DFT results

SrIrAs (I41md) | DFT (r2SCAN) | net spin moment 0.0 μB/atom
orthorhombic YFe (Cmcm) | DFT (r2SCAN) | net spin moment 0.0 μB/atom
triclinic CrV3O8 (P1) | r2SCAN+U | net spin moment 0.4 μB/atom
monoclinic Sc4Se5 (P2_1/c) | r2SCAN+rVV10 | net spin moment 0.0 μB/atom
tetragonal MnZnGa (P4/nmm) | DFT (r2SCAN) | net spin moment 0.0 μB/atom
orthorhombic Li2CdGeSe4 (Pmn2_1) | r2SCAN+rVV10 | net spin moment 0.0 μB/atom
monoclinic Ga2MoO5 (P2/c) | DFT (r2SCAN) | net spin moment 0.0 μB/atom
orthorhombic SrCaRu2Os2As4 (C222) | DFT (r2SCAN) | net spin moment 0.0 μB/atom